DFT results

Compound & Symmetry & Case & Method & Result \\
\hline
Cd2LiPd & Fm-3m, cubic & wavelength: 633, thickness: 10 & GGA-PBEsol & least plasma energy over polarisations 7.95 eV; ratio of the second-greatest to the greatest of the three principal plasma energies 1; reflectance at 633 nm 89 %; plasmonic quality −ε1/ε2 at 633 nm 4.17; lightness L* 89; redness a* 6 \\
CaAuZn2P2 & P63/mmc & wavelength: 633, thickness: 10 & GGA-PBEsol & least plasma energy over polarisations 2.13 eV; width of the clear window above the lowest plasmon 0.36 eV; reflectance at 633 nm 39 %; plasmonic quality −ε1/ε2 at 633 nm 0.00; lightness L* 72; redness a* -3 \\
Al2Pt2Y & I4/mmm, tetragonal & wavelength: 633, thickness: 10 & GGA-PBEsol & least plasma energy over polarisations 5.16 eV; ratio of the second-greatest to the greatest of the three principal plasma energies 1; reflectance at 633 nm 68 %; plasmonic quality −ε1/ε2 at 633 nm 0.97; lightness L* 82; redness a* -1 \\
NaHg & Pm-3m & - & r²SCAN & least plasma energy over polarisations 7.29 eV; share of sunlight that a flat surface absorbs 13 %; plasmonic quality −ε1/ε2 at 800 nm 12.29; reflectance at 800 nm 96 %; transmittance of daylight through a film 10 nm thick 82 %; contrast of the reflectance between polarisations at 800 nm 0 points \\
Li9Pb7 & P4/mmm, tetragonal & wavelength: 633, thickness: 10 & r²SCAN & least plasma energy over polarisations 3.79 eV; reflectance at 633 nm 89 %; plasmonic quality −ε1/ε2 at 633 nm 2.05; lightness L* 95; redness a* -1; yellowness b* 5 \\
BiPdSb & I4/mmm, tetragonal & wavelength: 532, thickness: 10 & r²SCAN & least plasma energy over polarisations 4.64 eV; energy of the lowest plasmon 17.12 eV; width of the hyperbolic range of photon energy 0.00 eV \\
LiPd & R-3m, rhombohedral & wavelength: 633, thickness: 10 & r²SCAN & least plasma energy over polarisations 3.42 eV; reflectance at 633 nm 59 %; plasmonic quality −ε1/ε2 at 633 nm 0.62; lightness L* 80; redness a* 0.00; yellowness b* 3 \\
ordered Sr0.5Ca0.5Hg & Fm-3m, cubic & - & r²SCAN & least plasma energy over polarisations 5.70 eV; share of sunlight that a flat surface absorbs 27 %; plasmonic quality −ε1/ε2 at 800 nm 1.29; reflectance at 800 nm 75 %; transmittance of daylight through a film 10 nm thick 50 %; contrast of the reflectance between polarisations at 800 nm 0 points \\
AlB2-type BaGa2 & P6/mmm & - & r2SCAN+rVV10 & least plasma energy over polarisations 1.79 eV; share of sunlight that a flat surface absorbs 53 %; plasmonic quality −ε1/ε2 at 633 nm 0.00; reflectance at 633 nm 36 %; transmittance of daylight through a film 10 nm thick 53 %; contrast of the reflectance between polarisations at 633 nm 8 points \\
Se2SrZr & P4/mmm, tetragonal & wavelength: 633, thickness: 10 & GGA-PBEsol & least plasma energy over polarisations 5.07 eV; ratio of the second-greatest to the greatest of the three principal plasma energies 0.94; width of the clear window above the lowest plasmon 0.00 eV; reflectance at 633 nm 35 %; plasmonic quality −ε1/ε2 at 633 nm 0.42; lightness L* 44 \\
NbO4Sr2 & P4/mmm, tetragonal & wavelength: 633, thickness: 10 & r2SCAN+rVV10 & least plasma energy over polarisations 0.30 eV; ratio of the second-greatest to the greatest of the three principal plasma energies 1; width of the clear window above the lowest plasmon 2.42 eV; reflectance at 633 nm 34 %; plasmonic quality −ε1/ε2 at 633 nm 0.00; lightness L* 25 \\
PtInTe & F-43m & wavelength: 633, thickness: 10 & GGA-PBEsol & least plasma energy over polarisations 4.80 eV; ratio of the second-greatest to the greatest of the three principal plasma energies 1; width of the clear window above the lowest plasmon 0.00 eV; reflectance at 633 nm 58 %; plasmonic quality −ε1/ε2 at 633 nm 0.00; lightness L* 80 \\
CuPdZn2 & Fm-3m, cubic & wavelength: 633, thickness: 10 & GGA-PBE & least plasma energy over polarisations 8.80 eV; reflectance at 633 nm 90 %; plasmonic quality −ε1/ε2 at 633 nm 5.17; lightness L* 86; redness a* 9; yellowness b* 32 \\
Ga2Li3Zn & I41/amd, tetragonal & - & r²SCAN & least plasma energy over polarisations 5.26 eV; share of sunlight that a flat surface absorbs 38 %; plasmonic quality −ε1/ε2 at 800 nm 2.85; reflectance at 800 nm 82 %; transmittance of daylight through a film 10 nm thick 45 %; contrast of the reflectance between polarisations at 800 nm 5 points \\
AuK2 & I4/mcm, tetragonal & - & r²SCAN & least plasma energy over polarisations 2.29 eV; share of sunlight that a flat surface absorbs 59 %; plasmonic quality −ε1/ε2 at 555 nm 0.00; reflectance at 555 nm 38 %; transmittance of daylight through a film 10 nm thick 73 %; contrast of the reflectance between polarisations at 555 nm 26 points \\
AuLiSn & P63/mmc, hexagonal & - & r²SCAN & least plasma energy over polarisations 5.64 eV \\
HfO29Ta12 & I-4m2, tetragonal & - & r²SCAN & least plasma energy over polarisations 0.05 eV; share of sunlight that a flat surface absorbs 64 %; plasmonic quality −ε1/ε2 at 633 nm 0.00; reflectance at 633 nm 22 %; transmittance of daylight through a film 10 nm thick 89 %; contrast of the reflectance between polarisations at 633 nm 7 points \\
InNa2Pt & F-43m, cubic & wavelength: 633, thickness: 10 & GGA-PBE & least plasma energy over polarisations 5.59 eV; reflectance at 633 nm 72 %; plasmonic quality −ε1/ε2 at 633 nm 1.43; lightness L* 79; redness a* 7; yellowness b* 14 \\
Ba8Ge & Fm-3m, cubic & - & r²SCAN & least plasma energy over polarisations 1.47 eV; share of sunlight that a flat surface absorbs 51 %; plasmonic quality −ε1/ε2 at 633 nm 0.00; reflectance at 633 nm 42 %; transmittance of daylight through a film 10 nm thick 41 %; contrast of the reflectance between polarisations at 633 nm 0 points \\
BaSb2Te5 & P4/mmm, tetragonal & - & r²SCAN & least plasma energy over polarisations 7.37 eV; share of sunlight that a flat surface absorbs 11 %; plasmonic quality −ε1/ε2 at 633 nm 3.59; reflectance at 633 nm 90 %; transmittance of daylight through a film 10 nm thick 44 %; contrast of the reflectance between polarisations at 633 nm 9 points \\
Ba2Zn3Se & R-3m & wavelength: 633, thickness: 10 & GGA-PBE & least plasma energy over polarisations 0.47 eV; reflectance at 633 nm 51 %; plasmonic quality −ε1/ε2 at 633 nm 0.08; lightness L* 73; redness a* 0.00; yellowness b* 21 \\
AlGa5Li2Mg2 & P4/mmm, tetragonal & wavelength: 300, thickness: 10 & GGA-PBEsol & least plasma energy over polarisations 6.04 eV; ratio of the second-greatest to the greatest of the three principal plasma energies 1; reflectance at 300 nm 85 %; plasmonic quality −ε1/ε2 at 300 nm 3.17; lightness L* 89; redness a* -2 \\
CsCu4Se3 & P4/mmm, tetragonal & - & r2SCAN+rVV10 & least plasma energy over polarisations 1.00 eV; share of sunlight that a flat surface absorbs 74 %; plasmonic quality −ε1/ε2 at 633 nm 0.00; reflectance at 633 nm 18 % \\
BaIn2Pt & Cmcm, orthorhombic & wavelength: 633, thickness: 10 & GGA-PBE & least plasma energy over polarisations 3.58 eV; energy of the lowest plasmon 10.41 eV; width of the clear window above the lowest plasmon 2.98 eV; reflectance at 633 nm 55 %; plasmonic quality −ε1/ε2 at 633 nm 0.13; lightness L* 79 \\
C3O4Ti6 & R-3m, rhombohedral & wavelength: 633, thickness: 10 & r2SCAN+rVV10 & least plasma energy over polarisations 0.45 eV; width of the clear window above the lowest plasmon 0.00 eV; reflectance at 633 nm 26 %; plasmonic quality −ε1/ε2 at 633 nm 0.00; lightness L* 63; redness a* -5 \\
BaMg2Sn2 & P4/nmm, tetragonal & wavelength: 633, thickness: 10 & r2SCAN+rVV10 & least plasma energy over polarisations 0.50 eV; ratio of the second-greatest to the greatest of the three principal plasma energies 1; reflectance at 633 nm 42 %; plasmonic quality −ε1/ε2 at 633 nm 0.00; lightness L* 75; redness a* -3 \\
Na5O2 & R-3m, rhombohedral & - & r2SCAN+rVV10 & least plasma energy over polarisations 0.11 eV; share of sunlight that a flat surface absorbs 68 %; plasmonic quality −ε1/ε2 at 633 nm 0.00; reflectance at 633 nm 16 % \\
In3Li2Mg & Pmma, orthorhombic & wavelength: 190, thickness: 10 & r²SCAN & least plasma energy over polarisations 4.52 eV; reflectance at 190 nm 77 %; plasmonic quality −ε1/ε2 at 190 nm 3.28; lightness L* 91; redness a* 1; yellowness b* 0.00 \\
Ge2LiPd & Pbam, orthorhombic & wavelength: 800, thickness: 10 & r²SCAN & least plasma energy over polarisations 2.81 eV; ratio of the second-greatest to the greatest of the three principal plasma energies 0.82; lightness L* 83; redness a* -1; yellowness b* 2; chroma C* 2 \\
BaHg2Tl2 & P4/nmm, tetragonal & wavelength: 532, thickness: 10 & GGA-PBEsol & least plasma energy over polarisations 3.40 eV; reflectance at 532 nm 58 %; plasmonic quality −ε1/ε2 at 532 nm 0.28; lightness L* 80; redness a* -1; yellowness b* 0.00 \\
AuLiMg2 & Fm-3m, cubic & - & r²SCAN & least plasma energy over polarisations 7.50 eV; share of sunlight that a flat surface absorbs 21 %; plasmonic quality −ε1/ε2 at 633 nm 3.79; reflectance at 633 nm 88 %; transmittance of daylight through a film 10 nm thick 65 %; contrast of the reflectance between polarisations at 633 nm 0 points \\
CaO6W2 & Pmn21, orthorhombic & - & r²SCAN & least plasma energy over polarisations 5.22 eV; share of sunlight that a flat surface absorbs 28 %; plasmonic quality −ε1/ε2 at 633 nm 5.44; reflectance at 633 nm 85 %; transmittance of daylight through a film 10 nm thick 94 %; contrast of the reflectance between polarisations at 633 nm 3 points \\